Formula & Space group & Theory & Reflectance (450 nm) [%] & Reflectance (550 nm) [%] & Reflectance (633 nm) [%] & Reflectance (650 nm) [%] \\
\hline
orthorhombic Sr$_{3}$Zn$_{3}$Si$_{2}$ & Cmcm & DFT (r2SCAN) & 42 & 49 & 49 & 49 \\